Calculated properties

- monoclinic ZrO₂, titanium dopant on a zirconium site next to a lanthanum dopant on a zirconium site (Ti_Zr–La_Zr), net charge -1 e: DFT (r2SCAN) Zr Bader charge (one atom, 4.3 Å from the defect center) 2.64 e, Zr Bader charge (one atom, 4.7 Å from the defect center) 2.65 e
- o-Hf₀.₅Zr₀.₅O₂ layer with TiN(111) contacts on both sides and a surplus of 5.6 O atoms per nm², Zr atom (bonded to 8 O at 2.01 to 2.44 Å; bonded to the added O; 2.8 Å into the orthorhombic Hf0.5Zr0.5O2 from the electrode's outer plane that the polarization points away from) at interstitial O (1.5 Å into the orthorhombic Hf0.5Zr0.5O2 from the electrode's outer plane that the polarization points away from) in a stack: DFT (r2SCAN) (remark: one small model of the interface; the oxide has a head-to-head domain wall; includes a wider rearrangement of the stack; atoms move off their sites) ground-state net Bader charge on the zirconium atom 2.63 e, screening charge (electrons gained) on the core-hole atom in bands within roughly 1 eV of E_F 0.85